Computed values

crystal	symmetry	method	remark	result	measured
Rb2S (110)/SrTiO3 (110) interface	-	r²SCAN+rVV10	-	interfacial work of separation 0.784 J m-2; shortest nearest-neighbour distance across the interface 2.75 Å; potential step due to the interface dipole -2.17 eV	-
MgAg (111)/CaMg2Bi2 (0001) interface	-	r²SCAN+rVV10	-	shortest nearest-neighbour distance across the interface 2.82 Å; potential step due to the interface dipole 0.541 eV	-
P21/m ZrSe3(001) on R-3m Bi2GeTe4(0001)	-	r²SCAN+rVV10	-	interfacial work of separation 0.296 J m-2; shortest nearest-neighbour distance across the interface 3.80 Å; potential step due to the interface dipole -0.0402 eV	-
InGaSb2 (100) [zincblende (110)]/Si (110) interface	-	r²SCAN+rVV10	-	interfacial work of separation 1.59 J m-2; shortest nearest-neighbour distance across the interface 2.39 Å; potential step due to the interface dipole -0.603 eV	-
Ta2Ni (110)/Na3P (10-10) interface	-	r²SCAN+rVV10	-	shortest nearest-neighbour distance across the interface 2.52 Å; potential step due to the interface dipole 2.56 eV	-
NaInS2 (10-14)/MgSe (100) heterointerface	-	r²SCAN+rVV10 with HSE06 band edges	-	valence band offset Ev(NaInS2) − Ev(MgSe) -1.08 eV; conduction band offset Ec(NaInS2) − Ec(MgSe) -0.816 eV	-
P63/mmc Lu(0001) on R-3m Ba3Nb2O8(0001)	-	r²SCAN+rVV10	-	shortest nearest-neighbour distance across the interface 2.15 Å; potential step due to the interface dipole 2.88 eV	-
Imma NiFe2O4(011) [spinel (111)] on Pnnm FeAs2(010)	-	r²SCAN+rVV10 with HSE06 band edges	-	valence band offset Ev(NiFe2O4) − Ev(FeAs2) -0.907 eV; conduction band offset Ec(NiFe2O4) − Ec(FeAs2) 0.283 eV	-
tetragonal HfO2 (001)/Ba2ZnBi2 (010) heterointerface	-	r²SCAN+rVV10 with HSE06 band edges	-	valence band offset Ev(HfO2) − Ev(Ba2ZnBi2) -4.89 eV; conduction band offset Ec(HfO2) − Ec(Ba2ZnBi2) 1.38 eV	-
Mo (110)/CdTe (110) interface	-	r²SCAN+rVV10	this method failed a lab check: work of separation	interfacial work of separation 1.77 J m-2	-
Sr3SnO (100)/Tb (10-10) interface, fit 2	-	r²SCAN+rVV10	-	interfacial work of separation 1.64 J m-2; shortest nearest-neighbour distance across the interface 3.21 Å; contact potential difference (CPD) -0.170 eV	-
SrHg (110)/Mo3Si (110) interface	-	r²SCAN+rVV10	-	interfacial work of separation 2.22 J m-2; shortest nearest-neighbour distance across the interface 2.74 Å; contact potential difference (CPD) -1.02 eV	-
ZrSe3 on MoS2	-	r²SCAN+rVV10 with HSE06 band edges	-	conduction band offset Ec(ZrSe3) − Ec(MoS2) -0.461 eV	-
BiOF (001)/Si (100) heterointerface	-	r²SCAN+rVV10 with HSE06 band edges	-	valence band offset Ev(BiOF) − Ev(Si) -3.59 eV; conduction band offset Ec(BiOF) − Ec(Si) -0.506 eV	-
MgCO3 (10-14)/BaHI (001) interface	-	r²SCAN+rVV10	-	interfacial work of separation 0.282 J m-2; shortest nearest-neighbour distance across the interface 3.13 Å; potential step due to the interface dipole 0.129 eV	-
AlAs (110)–Al interface	-	r²SCAN with HSE06 band edges	this method failed a lab check: a barrier's change between two contacts on one III–V crystal; this method failed a lab check: a barrier's change between two nitrides or other such compounds on Si or Ge	n-type Schottky barrier height 0.889 eV; p-type Schottky barrier height 1.10 eV	Al on AlAs: Schottky barrier for electrons 0.83 eV (single crystal, film, (100) face, MBE (3x2) surface), Schottky barrier for holes 1.4 eV
single-layer WSe2 in contact with VS2	-	r²SCAN+rVV10	-	ideal work of separation (unrelaxed) 0.325 J m-2; vertical distance between the monolayer and the surface 3.33 Å; contact work function 5.68 eV; shift of the vacuum level caused by the 2D overlayer -0.439 eV	-
junction between AlAs and AlGaAs (Al fraction 0.5), coherently strained to (001)-oriented GaAs	-	HSE06+SOC	-	conduction band offset Ec(Al0.5Ga0.5As) − Ec(AlAs) 0.281 eV; valence band offset Ev(AlAs) − Ev(Al0.5Ga0.5As) -0.297 eV; computed Eg(AlAs) 1.97 eV; computed Eg(Al0.5Ga0.5As) 1.96 eV	-
monolayer Bi2Te3 on PtTe2	-	r²SCAN+rVV10	-	ideal work of separation (unrelaxed) 0.265 J m-2; vertical distance between the monolayer and the surface 3.48 Å; contact work function 4.43 eV; shift of the vacuum level caused by the 2D overlayer 0.0143 eV	-
PrRu2Si2	I4/mmm, #139	r2SCAN	-	shear modulus of elasticity 86 GPa; elastic modulus 214 GPa	-
SnO2 (110) with a Re (0001) overlayer	-	r²SCAN+rVV10	this method failed a lab check: a work of adhesion's change between two substrates	interfacial work of separation 1.94 J m-2; Wad (capped at 2γ_metal) 1.94 J m-2; equilibrium contact angle 113 degrees	-
GeS (100) contacted by Pt3Te4 (0001)	-	r²SCAN+rVV10 with HSE06 band edges	this method failed a lab check: a barrier's change between two metals on one substrate	n-type Schottky barrier height 1.26 eV; p-type Schottky barrier height 0.429 eV	-
SnSe (010) (Cmcm)/SrHfO3 (010) heterointerface	-	r²SCAN+rVV10 with HSE06 band edges	-	valence band offset Ev(SnSe) − Ev(SrHfO3) 2.92 eV; conduction band offset Ec(SnSe) − Ec(SrHfO3) -2.33 eV	-
InAs (110)–Dy interface	-	r2SCAN	-	interface energy -3.77 J m-2	-